{"compound": "KNaZn3O4", "space_group": "Cm", "system": "+1.5% biaxial strain in the (001) plane", "method": "DFT-HSE06", "calculated direct gap E_g,dir [eV]": 2.856}